Computed values

MgBeSe2 (11-20) surface (space group No. 156), t_film = 11.6 Å
functional: DFT-PBEsol
E_vac − E_CBM: 2.90 eV

barium zirconium oxide (10-10) surface (space group No. 167), t_film = 5.1 Å
functional: HSEsol
E_vac − E_CBM: 1.18 eV

InGaAl2P4 (space group I-42m), (100) surface, 13.9 Å film
functional: r²SCAN+rVV10
E_vac − E_CBM: 4.15 eV

Ga2BN3 (100) surface (space group No. 44), t_film = 8.8 Å
functional: DFT (r2SCAN)
E_vac − E_CBM: 3.28 eV

Mg2Nb2O7 (010) surface (space group No. 12), t_film = 13.1 Å
functional: optPBE-vdW
E_vac − E_CBM: 3.53 eV

ThPo2Br2 (001) surface (space group No. 12), t_film = 13.5 Å
functional: hybrid DFT (HSE06)
E_vac − E_CBM: 5.03 eV

zinc metatitanate (110) surface (space group No. 2), t_film = 11.7 Å
functional: hybrid DFT (HSE06)
E_vac − E_CBM: 2.44 eV

Zr2TiO6 (100) surface (space group No. 136), t_film = 9.5 Å
functional: DFT (LDA)
E_vac − E_CBM: 4.92 eV

Sc3InGaN5 (space group Imm2), (010) surface, 9.0 Å film
functional: hybrid DFT (HSE06)
E_vac − E_CBM: 2.47 eV

ordered Mg0.2Cd0.8Se (010) surface (space group No. 8), t_film = 4.3 Å
functional: hybrid DFT (HSE06)
E_vac − E_CBM: 3.46 eV

dibarium silicide (001) surface (space group No. 62), t_film = 10.0 Å
functional: hybrid DFT (HSE06)
E_vac − E_CBM: 1.74 eV

potassium bismuth disulfide (11-20) surface (space group No. 164), t_film = 8.1 Å
functional: optB86b-vdW
E_vac − E_CBM: 2.73 eV

B3P2As (11-20) surface (space group No. 156), t_film = 6.5 Å
functional: DFT (r2SCAN)
E_vac − E_CBM: 4.96 eV

MgCd2STe2 (11-20) surface (space group No. 156), t_film = 6.6 Å
functional: DFT (LDA)
E_vac − E_CBM: 3.95 eV

CaTlSbCl6 (11-20) surface (space group No. 149), t_film = 14.0 Å
functional: hybrid DFT (HSE06)
E_vac − E_CBM: 3.16 eV

cuprite (red copper oxide), (311) surface, t_film = 6.4 Å
functional: HISS
E_vac − E_CBM: 3.46 eV
observed: Cu2O (cuprite, Pn-3m): electron affinity 3.1 eV (300 K, approximate)

silver gallium ditelluride (11-20) surface (space group No. 160), t_film = 6.7 Å
functional: DFT-PBEsol
E_vac − E_CBM: 4.72 eV

BaCuBSe3 (001) surface (space group No. 12), t_film = 21.2 Å
functional: vdW-DF
E_vac − E_CBM: 3.18 eV

hafnium(IV) sulfide (001) surface (space group No. 227), t_film = 7.7 Å
functional: DFT (r2SCAN)
E_vac − E_CBM: 4.92 eV

KMnVF6 (11-20) surface (space group No. 149), t_film = 10.9 Å
functional: WC
E_vac − E_CBM: 4.21 eV

Ba2MgSeO6 (space group Fm-3m), (110) surface, 5.6 Å film
functional: SOGGA
E_vac − E_CBM: 3.64 eV

CoAlCl6, 2D slab
functional: DFT (r2SCAN)
E_vac − E_CBM: 5.49 eV

barium molybdate(VI) (space group No. 11), (001) surface, t_film = 7.5 Å
functional: DFT (r2SCAN)
E_vac − E_CBM: 1.48 eV

Cs2PbSbH (space group P21/m), (010) surface, 9.3 Å film
functional: rMS-RPBEl
E_vac − E_CBM: 2.22 eV

Cs2Te3 (space group Immm), (100) surface, 8.8 Å film
functional: TASK
E_vac − E_CBM: 2.11 eV

ScAuSnS2Se (010) surface (space group No. 63), t_film = 14.0 Å
functional: r²SCAN+SOC
E_vac − E_CBM: 3.88 eV

VAlF5 (001) surface (space group No. 71), t_film = 3.8 Å
functional: HSEsol
E_vac − E_CBM: 5.67 eV

HfTiS4 (space group C2/m), sheet, 4 layers
functional: DFT (LDA)
E_vac − E_CBM: 5.95 eV

Cs2LaAgI6 (10-10) surface (space group No. 164), t_film = 7.2 Å
functional: DFT-PBEsol
E_vac − E_CBM: 2.45 eV

SrSnS2 (010) surface (space group No. 11), t_film = 10.4 Å
functional: HSE12s
E_vac − E_CBM: 3.09 eV

Sn2GeS2Se4, 2D slab
functional: hybrid DFT (HSE06)
E_vac − E_CBM: 5.25 eV

α-uranic oxide (10-10) surface (space group No. 164), t_film = 13.0 Å
functional: DFT (r2SCAN)
E_vac − E_CBM: 5.74 eV